First-principles data

Si(100)-(2×1), with one H on each dimer atom, band of the symmetric C-H stretch of CH3 bonded to Si (3 modes per cell) at the reacting site after the step Si-H* + SiMe3(NMe2) → Si-SiMe3* + HNMe2, 1.2 nm² cell by rev-vdW-DF2 (remark: not checked against measurements; the product may have lower forms) -> IIR per cell (E ⊥ surface) 5.6 km/mol
α-quartz SiO2(10-10) with 7.6 vicinal silanols per nm², band of the O-H stretch of hydrogen-bonded OH bonded to Si (5 modes per cell), 1.3 nm² cell by rev-vdW-DF2 (remark: not checked against measurements) -> IIR per cell (E ⊥ surface) 4.2 km/mol